DFT results

crystal	symmetry	method	result
ordered Cd0.2Zn0.8S (100)	Cmc21	r2SCAN	ionization energy 6.32 eV
L21 Ni2HfAl	-	PBEsol	shear modulus 48 GPa; Young's modulus 133 GPa
Pb4TiO10	P-1	HSE06	energy of formation -1.20 eV/atom
LiAu2Si	Pnma	r2SCAN	density 10.38 g/cm³; energy above competing phases 24 meV/atom; cohesive energy 3.57 eV/atom; states at Fermi level 0.22 per eV per atom